DFT results

| crystal | space group | functional | result |
|---|---|---|---|
| CsNaPtSb2 | Cmcm | r²SCAN+rVV10 | magnitude of the Na quadrupole coupling constant 2.14 MHz; Na NQR frequency ν_NQR (highest line) 1.15 MHz; antimony electric field gradient (Vzz) 21.4 ×10²¹ V/m²; (Vxx − Vyy)/Vzz at the Sb site 0.29; magnitude of the Sb quadrupole coupling constant 281 MHz; Sb NQR frequency ν_NQR (highest line) 83.0 MHz |
| La12Ni6Bi | Im-3 | r2SCAN | magnitude of the Ni quadrupole coupling constant 28.0 MHz; Ni NQR frequency ν_NQR (highest line) 14.6 MHz; bismuth electric field gradient (Vzz) 0.00 ×10²¹ V/m² |
| BaIn | Pmma | r2SCAN | magnitude of the In quadrupole coupling constant 105 MHz; In NQR frequency ν_NQR (highest line) 16.3 MHz |
| Ba2Ir4GaGe4 | Cmcm | r2SCAN | magnitude of the Ga quadrupole coupling constant 45.5 MHz; Ga NQR frequency ν_NQR (highest line) 23.8 MHz |
| La4CoBi | C2/c | r2SCAN | magnitude of the Bi quadrupole coupling constant 103 MHz; Bi NQR frequency ν_NQR (highest line) 16.9 MHz |
| Cr2VS4 | Pbam | r2SCAN | magnitude of the V quadrupole coupling constant 2.71 MHz; V NQR frequency ν_NQR (highest line) 0.559 MHz |
| Mg2MnRhAs2 | Ibam | r2SCAN | magnitude of the Mn quadrupole coupling constant 10.9 MHz; Mn NQR frequency ν_NQR (highest line) 3.15 MHz; rhodium electric field gradient (Vzz) -1.94 ×10²¹ V/m²; (Vxx − Vyy)/Vzz at the Rh site 0.99; arsenic electric field gradient (Vzz) -9.42 ×10²¹ V/m²; (Vxx − Vyy)/Vzz at the As site 0.09 |
| Ti2CrB2 | P4/mbm | r2SCAN | magnitude of the Cr quadrupole coupling constant 15.9 MHz; Cr NQR frequency ν_NQR (highest line) 7.97 MHz; boron electric field gradient (Vzz) 0.25 ×10²¹ V/m²; (Vxx − Vyy)/Vzz at the B site 0.33; magnitude of the B quadrupole coupling constant 0.250 MHz; B NQR frequency ν_NQR (highest line) 0.127 MHz |
| Mn(BF4)2 | C2/m | r²SCAN+U+rVV10 | magnitude of the B quadrupole coupling constant 0.600 MHz; B NQR frequency ν_NQR (highest line) 0.302 MHz |
| AgFe2GaTe4 | I-42m | r²SCAN+rVV10 | magnitude of the Ga quadrupole coupling constant 5.06 MHz; Ga NQR frequency ν_NQR (highest line) 2.53 MHz; tellurium electric field gradient (Vzz) 20.3 ×10²¹ V/m²; (Vxx − Vyy)/Vzz at the Te site 0.25 |
| Li6NIBr2 | C2/m | r2SCAN | magnitude of the I quadrupole coupling constant 316 MHz; I NQR frequency ν_NQR (highest line) 94.2 MHz; bromine electric field gradient (Vzz) -6.48 ×10²¹ V/m²; (Vxx − Vyy)/Vzz at the Br site 0.74; magnitude of the Br quadrupole coupling constant 48.4 MHz; Br NQR frequency ν_NQR (highest line) 26.3 MHz |
| ZrCrAs2 | P-3m1 | r2SCAN | magnitude of the Cr quadrupole coupling constant 5.44 MHz; Cr NQR frequency ν_NQR (highest line) 2.72 MHz; arsenic electric field gradient (Vzz) 1.13 ×10²¹ V/m²; (Vxx − Vyy)/Vzz at the As site 0.00; magnitude of the As quadrupole coupling constant 8.50 MHz; As NQR frequency ν_NQR (highest line) 4.25 MHz |